Calculated properties

amorphous Ga-Zn oxide (Ga:Zn = 5:1), Ga atom (bonded to 4 O; 2.85 Å from the defect) at an O vacancy holding one H (charge +1; as H on metal; the missing O was bonded to 3 Ga; nearest metals Ga at 1.8 Å, Ga at 2.1 Å, Ga at 2.9 Å, Ga at 3.1 Å and Ga at 3.7 Å)
functional: HSE06 on r2SCAN geometries
remark: such values missed their lab check; a learned potential made the glass; includes a lasting rearrangement of the glass
⁷¹Ga QCC (C_Q): -30.0 MHz

amorphous In-Ga-Zn-O (In:Ga:Zn = 1:1:2), Ga atom (bonded to 4 O; 3.44 Å from the defect) at interstitial H (charge -1; as a hydroxyl; nearest metals Ga at 2.3 Å, Zn at 2.4 Å, In at 3.0 Å, Ga at 3.1 Å and In at 3.1 Å)
functional: HSE06 on r2SCAN geometries
remark: such values missed their lab check; a learned potential made the glass; it may ionize in a larger cell; metals trap two of the electrons, and in HSE06 such forms are almost never as stable as charge +1
⁷¹Ga QCC (C_Q): 14.5 MHz

amorphous In-Ga oxide (In:Ga = 1:5), Ga atom (neighbours O at 1.82, 1.85, 1.90 and 1.90 Å; nearest metal Ga at 3.11 Å; 2.47 Å from the defect) at interstitial H (charge +1; as a hydroxyl; nearest metals Ga at 2.3 Å, Ga at 2.5 Å, Ga at 2.6 Å, Ga at 3.0 Å and Ga at 3.2 Å)
functional: r²SCAN
remark: such values missed their lab check; a learned potential made the glass
⁷¹Ga QCC (C_Q): -15.1 MHz
ηQ: 0.84

amorphous oxide of Ga and Zn in the atomic ratio 2:1, Ga atom (bonded to 4 O; 2.06 Å from the defect) at an O vacancy (charge +2; the missing O was bonded to 3 Ga; nearest metals Ga at 1.9 Å, Ga at 1.9 Å, Ga at 2.1 Å, Ga at 3.2 Å and Zn at 3.5 Å)
functional: LAK on r2SCAN geometries
remark: such values missed their lab check; a learned potential made the glass; includes a lasting rearrangement of the glass; the sign means little, as η is near 1
⁷¹Ga QCC (C_Q): -18.7 MHz

amorphous oxide of In and Ga in the atomic ratio 1:2, Ga atom (bonded to 4 O; 3.71 Å from the defect) at an O vacancy (charge 0; the missing O was bonded to 2 In and 1 Ga; nearest metals Ga at 1.5 Å, In at 1.8 Å, In at 2.3 Å, Ga at 3.4 Å and Ga at 3.4 Å)
functional: LAK on r2SCAN geometries
remark: such values missed their lab check; a learned potential made the glass
⁷¹Ga QCC (C_Q): 22.3 MHz

underdense amorphous InGaZnO4 of density 5.24 g/cm³, Ga atom (bonded to 4 O; to 5 O without the defect; 2.64 Å from the defect) at interstitial H (charge +1; as a hydroxyl; nearest metals Ga at 2.4 Å, Ga at 2.6 Å, In at 2.8 Å, In at 3.1 Å and Zn at 3.3 Å)
functional: r²SCAN
remark: such values missed their lab check; a learned potential made the glass; includes a lasting rearrangement of the glass
⁷¹Ga QCC (C_Q): 20.1 MHz
ηQ: 0.86

amorphous oxide of In and Ga in the atomic ratio 2:1, Ga atom (bonded to 4 O at 1.78 to 1.87 Å), melt-quench model no. 8, without defects
functional: HSE06 on r2SCAN geometries
remark: such values missed their lab check; a learned potential made the glass; the sign means little, as η is near 1
⁷¹Ga QCC (C_Q): 15.5 MHz

amorphous In-Ga-Zn-O (In:Ga:Zn = 3:2:1), Ga atom (bonded to 5 O; 3.06 Å from the defect) at interstitial H (charge -1; as H on metal; nearest metals In at 1.8 Å, Ga at 2.5 Å, Zn at 2.7 Å, In at 3.0 Å and Ga at 3.1 Å)
functional: LAK on r2SCAN geometries
remark: such values missed their lab check; a learned potential made the glass; usually not the lowest form at this charge
⁷¹Ga QCC (C_Q): 26.3 MHz

amorphous Ga2O3, Ga atom (bonded to 5 O; to 4 O without the defect; 3.43 Å from the defect) at interstitial H (charge -1; as a hydroxyl; nearest metals Ga at 2.5 Å, Ga at 2.6 Å, Ga at 3.1 Å, Ga at 3.1 Å and Ga at 3.2 Å)
functional: LAK on r2SCAN geometries
remark: such values missed their lab check; a learned potential made the glass; metals trap two of the electrons; includes a lasting rearrangement of the glass
⁷¹Ga QCC (C_Q): -25.1 MHz

amorphous Ga-Zn oxide (Ga:Zn = 1:1), Ga atom (bonded to 5 O; 2.70 Å from the defect) at interstitial H (charge +1; as a hydroxyl; nearest metals Zn at 2.4 Å, Zn at 2.4 Å, Zn at 2.4 Å, Zn at 2.7 Å and Ga at 2.7 Å)
functional: r²SCAN
remark: such values missed their lab check; a learned potential made the glass
⁷¹Ga QCC (C_Q): -19.6 MHz
ηQ: 0.70

amorphous In-Ga-Zn oxide (In:Ga:Zn = 2:3:1), Ga atom (bonded to 4 O; 1.89 Å from the defect) at an O vacancy (charge +2; the missing O was bonded to 1 In, 1 Ga and 1 Zn; nearest metals Zn at 1.7 Å, Ga at 1.9 Å, In at 2.3 Å, Ga at 3.5 Å and Ga at 3.8 Å)
functional: HSE06 on r2SCAN geometries
remark: such values missed their lab check; a learned potential made the glass; the sign means little, as η is near 1
⁷¹Ga QCC (C_Q): 14.1 MHz

amorphous In-Ga-Zn-O (In:Ga:Zn = 1:4:1), Ga atom (bonded to 4 O; 2.76 Å from the defect) at interstitial H (charge -1; as H on metal; nearest metals Ga at 1.8 Å, In at 1.9 Å, Ga at 2.8 Å, Ga at 3.0 Å and Zn at 3.2 Å)
functional: LAK on r2SCAN geometries
remark: such values missed their lab check; a learned potential made the glass; usually not the lowest form at this charge
⁷¹Ga QCC (C_Q): 13.4 MHz